Simulation summary

Lead at the magnesium position in magnesium monoxide (Fm-3m) (charge 0, atom: Pb with 6 O at 2.33 to 2.34 Å, part of the defect) was studied in PBEsol ΔSCF on r2SCAN geometries (remark: such values missed their lab check, which had only other elements; the frozen core may make Pb's shifts too large), where its core-level Pb 4f binding-energy shift (relative to Pb on Mg's site at charge +2) equals -2.40 eV.